First-principles data

ScCo2B2 in I4/mmm, tetragonal; r²SCAN; real permittivity ε′ at 633 nm: 0.59; optical dielectric constant (imaginary part, 633 nm): 21
Y4MgAgZn2 in R-3m, rhombohedral; r²SCAN; real permittivity ε′ at 633 nm: 0.83; optical dielectric constant (imaginary part, 633 nm): 17